Simulation summary

bare β-Ga2O3(010) by r2SCAN ΔSCF on r2SCAN+rVV10 geometries (remark: its lab check passed, but had no case like this; the surface is metastable, as it has a lower form) => core-level O 1s binding energy (interior line, about 4 Å deep, from the vacuum level, calibrated to one measured line) 536.34 eV
Rh-Al compound RhAl in Pm3̄m, Mg_Rh center by r2SCAN + defect scattering theory (remark: not checked against measurements) => residual resistivity in the dilute limit 7.89 μΩ cm per at.%
a-InGaZnO₄ cooled at a rate of 3 × 10¹² K/s, O atom (bonded to 1 In, 1 Ga and 1 Zn; 3.16 Å from the defect) at an O vacancy (charge 0; the missing O was bonded to 3 In and 1 Zn; nearest metals In at 1.4 Å, In at 2.0 Å, In at 2.7 Å, Zn at 2.7 Å and Ga at 3.1 Å) by LAK on r2SCAN geometries (remark: such values missed their lab check; a learned potential made the glass; it may ionize in a larger cell) => quadrupole coupling C_Q of ¹⁷O 4.25 MHz
reaction OsI₂(g) + e⁻ → OsI(g) + I⁻(g) by CCSD(T)//ωB97X-D3(BJ) (remark: not checked against measurements; includes a large, rough spin-orbit shift) => thermochemical threshold energy at 0 K 0.06 eV